First-principles data

* single-atom F adsorbate on free-standing puckered GeSe monolayer: HSE06 q at E<sub>F</sub> = E<sub>VBM</sub> + E<sub>g</sub>/2 -1 e, stable charge state, max. 1 e, smallest stable q (signed) -1 e